{"compound": "Hf2ON2", "space_group": "C2/c, monoclinic", "method": "DFT (r2SCAN)", "avg. Bader charge (Hf) [e]": 2.51, "avg. Bader charge (O) [e]": -1.42, "avg. Bader charge (N) [e]": -1.80}
{"compound": "BaScAsH2", "space_group": "Cmcm", "method": "r2SCAN + spin-orbit coupling", "valence-band spin splitting [meV]": 0.00, "spin-splitting parameter α of the valence band [eV Å]": 0.00, "conduction band spin-splitting energy [meV]": 0.00, "conduction-band spin-splitting constant α [eV Å]": 0.00}
{"compound": "Ag2ZrSe2S", "space_group": "C2/m", "method": "DFT (r2SCAN)", "avg. Bader charge (Ag) [e]": 0.32, "avg. Bader charge (Zr) [e]": 2.05, "avg. Bader charge (Se) [e]": -0.83, "avg. Bader charge (S) [e]": -1.02}
{"compound": "RbK3Ag2As2", "space_group": "Pm", "method": "r2SCAN+rVV10", "hole eff. mass (7° from [101]) [m_e]": 2.7, "hole effective mass along [010] [m_e]": 2.9, "hole eff. mass (8° from [10−1]) [m_e]": 6.5}
{"compound": "Ag6Zn6Bi", "space_group": "Immm, orthorhombic", "method": "DFT (r2SCAN)", "EFG Vzz (Bi) [×10²¹ V/m²]": 15.1, "electric field gradient asymmetry η at the bismuth nucleus": 0.27, "absolute value of eQV_zz/h at the bismuth nucleus [MHz]": 154, "highest NQR transition frequency for Bi [MHz]": 25.6}
{"compound": "La2Pd4Ga3Bi", "space_group": "P-4m2, tetragonal", "method": "DFT (r2SCAN)", "density ρ [g/cm3]": 8.90}
{"compound": "LiPbLaCl6", "space_group": "P-31c", "method": "r2SCAN+rVV10", "EFG Vzz (La) [×10²¹ V/m²]": 4.47, "electric field gradient asymmetry η at the lanthanum nucleus": 0.00, "absolute value of eQV_zz/h at the lanthanum nucleus [MHz]": 22.3, "highest NQR transition frequency for La [MHz]": 4.78, "EFG Vzz (Cl) [×10²¹ V/m²]": 5.60, "electric field gradient asymmetry η at the chlorine nucleus": 0.69}
{"compound": "BaMg2PdAl", "space_group": "P4/mmm, tetragonal", "method": "DFT (r2SCAN)", "PDOS(EF) of barium 5d orbitals per eV per atom of Ba": 0.46, "PDOS(EF) of palladium 4d orbitals per eV per atom of Pd": 0.12, "PDOS(EF) of aluminum 3p orbitals per eV per atom of Al": 0.40}
{"compound": "MnB2O4", "space_group": "C2/c", "method": "r2SCAN+U", "single-crystal elastic constant C46 [GPa]": -38.4}
{"compound": "Am2I5", "space_group": "P21/m, monoclinic", "method": "r2SCAN+rVV10", "ΔEf [eV/atom]": -1.52}
{"compound": "Fr2LiGdBr6", "space_group": "Fm-3m", "method": "r2SCAN + spin-orbit coupling", "total spin magnetisation (μ₀M_spin) [T]": 0.24}
{"compound": "TlPuO(AsO4)", "space_group": "C2/c, monoclinic", "method": "r2SCAN+U", "Js [T]": 0.35}
{"compound": "triple perovskite barium nickel niobate", "method": "r2SCAN+U", "electron effective mass [m_e]": 1.40}
{"compound": "Rb3InBi2", "space_group": "Ibam, orthorhombic", "method": "hybrid DFT (HSE06)", "theoretical smallest direct gap [eV]": 0.66, "theoretical band gap with SOC [eV]": 0.12, "theoretical minimum direct band gap with spin-orbit coupling [eV]": 0.12}
{"compound": "Ba7BiSb2O2", "space_group": "I4/mmm", "method": "r2SCAN+rVV10", "PDOS(EF) of barium 5d orbitals per eV per atom of Ba": 0.58, "PDOS(EF) of bismuth 6s orbitals per eV per atom of Bi": 0.014, "PDOS(EF) of bismuth 6p orbitals per eV per atom of Bi": 0.062, "PDOS(EF) of antimony 5s orbitals per eV per atom of Sb": 0.004, "PDOS(EF) of antimony 5p orbitals per eV per atom of Sb": 0.066, "PDOS(EF) of oxygen 2p orbitals per eV per atom of O": 0.008}
{"compound": "NiCu8Au2", "space_group": "C2/m, monoclinic", "method": "DFT (r2SCAN)", "PDOS(EF) of nickel 3d orbitals per eV per atom of Ni": 0.83, "PDOS(EF) of copper 3d orbitals per eV per atom of Cu": 0.11, "PDOS(EF) of gold 5d orbitals per eV per atom of Au": 0.078}